Calculated properties

r2SCAN+rVV10 predicts that the (010) surface of InAl2As3 (Cc) has an ionization energy of 5.45 eV. the study of a defect (r2SCAN, against HSE06's band edges) predicts that interstitial Al in Ca5Zr3F22 (P21212) has a defect formation energy at mid-gap under the most favorable growth conditions of -3.86 eV and an interstitial E_f at E_F = E_g/2 (elemental chemical potential) of -4.43 eV.